Computed values

| Compound | System | Functional | Remark | Result |
|---|---|---|---|---|
| zinc blende ZnO doped with 4.17% Mn on the cation sites | stress-free, one quasi-random Zn46Mn2O48 cell | r2SCAN+rVV10 | - | volume per cation site 23.49 Å³; net spin moment of the cell (from a start with parallel spins) 10 μB |
| polar orthorhombic ZrO2 (space group 29) with cation-site Ga at 12.5% and compensating O vacancies on 3.12% of the O sublattice | clamped to the polar phase's (111) plane at +2% biaxial strain, in its own lowest orientation, one quasi-random Zr28Ga4O62 cell | r2SCAN+rVV10 | the best-oriented polar phase is strongly distorted | volume per cation site 34.32 Å³; mean in-plane stress (positive if tensile) 4.5 GPa |
| polar orthorhombic HfO2 (space group 29) with cation-site In at 6.25% and compensating O vacancies on 1.56% of the O sublattice | (111) film at -2% biaxial strain, one quasi-random Hf30In2O63 cell, uniform polarization reversal through the tetragonal structure | r2SCAN+rVV10 | the tetragonal structure is distorted | volume per cation site (at the transition state) 33.26 Å³; theoretical band gap (at the transition state) 3.8 eV |
| polar orthorhombic Hf0.5Zr0.5O2 (space group 29) with cation-site Ba at 3.12% and compensating O vacancies on 1.56% of the O sublattice | (111) film at -2% biaxial strain, one quasi-random Zr16Hf15BaO63 cell, uniform polarization reversal with the polar and spacer layers swapping roles | r2SCAN+rVV10 | - | volume per cation site (at the transition state) 33.78 Å³; theoretical band gap (at the transition state) 4.3 eV |
| polar orthorhombic (Pca21) Hf0.25Zr0.75O2 with Ti on 6.25% of the cation sites | stress-free, one quasi-random Zr23Hf7Ti2O64 cell | r2SCAN+rVV10 | - | volume per cation site 33.43 Å³; mean polar displacement of the anions from their fluorite sites 0.280 Å |
| Ca/Si co-substituted wurtzite GaN with cation-site fractions of 16.7% Ca and 16.7% Si | (0001) film at -2% biaxial strain, one quasi-random Ga32Ca8Si8N48 cell, lowest unconstrained path found for polarization reversal in 48 formula units | r2SCAN+rVV10 | - | volume per cation site (at the transition state) 23.46 Å³; c/a ratio (at the transition state) 1.703; theoretical band gap (at the transition state) 1.8 eV |
| polar orthorhombic HfO2 (space group 29) with cation-site Ca at 6.25% and compensating O vacancies on 3.12% of the O sublattice | (111) film at +2% biaxial strain, one quasi-random Hf30Ca2O62 cell, uniform polarization reversal with oxygen crossing the cation planes, through Pbcm | r2SCAN+rVV10 | - | volume per cation site (at the transition state) 33.69 Å³; theoretical band gap (at the transition state) 3.9 eV |
| Li/Sc co-substituted wurtzite ZnO with cation-site fractions of 16.7% Li and 16.7% Sc | stress-free, one quasi-random Zn32Li8Sc8O48 cell, uniform polarization reversal through the layered hexagonal structure | r2SCAN+rVV10 | - | volume per cation site (at the transition state) 22.74 Å³; c/a ratio (at the transition state) 1.293; theoretical band gap (at the transition state) 1.6 eV |